Computed values

Formula	Space group	Case	Theory	Remark	Result
individual Cu atom on an uncovered InAs(110) substrate	-	-	transition-state theory on HSE06//r2SCAN+rVV10 with r2SCAN+rVV10's prefactor	the same calculation in r2SCAN+rVV10 missed its lab check on barriers; the adatom is metastable, as it's lower once it enters or rearranges the surface; the prefactor is assumed, and may be tenfold off	rate per path of hopping in the easiest direction (25 °C) 1e+06 s⁻¹; rate per path of hopping in the easiest direction (100 °C) 1.8e+07 s⁻¹; rate per path of hopping in the easiest direction (250 °C) 4.9e+08 s⁻¹; rate per path of hopping in the easiest direction (400 °C) 3.1e+09 s⁻¹
CH3C(C)CH3(a) → CH3C(C)CH2(a) + H(a) on the Al-terminated (110) face of Al3Ti	-	-	optB88-vdW//rev-vdW-DF2	not checked against measurements	reaction energy (each species adsorbed separately) 0.31 eV
amorphous LaAlO3 network	-	reaction La-O + NH3 → La-NH2 + H-O of one molecule with one La-O bond, at a representative 2.45 Å La–O bond, with the attacked La coordinated by 6 O, and the leaving O by 1 Al and 3 La at 99°, 112° and 121° to that bond	PBE0-D3(BJ) on r2SCAN+rVV10 geometries	barely checked against measurements; a learned potential made the glass; other bonds change too; probably about 0.2 eV too low, to judge by coupled cluster on molecules; the search is unsure in glasses with a metal; the attacked bond doesn't fully break; a higher saddle may lie on the way	transition-state energy (relative to the free gas and the empty glass) 1.83 eV; activation barrier (from the molecule's lowest state beside the bond) 0.15 eV
wurtzite AlN	P63mc	C on Al's site, charge -2, spin 1/2, about Cs symmetry, nucleus: Al with 4 N at 1.86 to 1.90 Å, 2.95 Å from the atom with the most spin, mean of 2 alike	PBEsol on HSE06 geometries	this charge is never the stable one	quadrupole coupling eQVzz/h of ²⁷Al -2.28 MHz; net spin on the atom (in its Voronoi cell) 0.013 electrons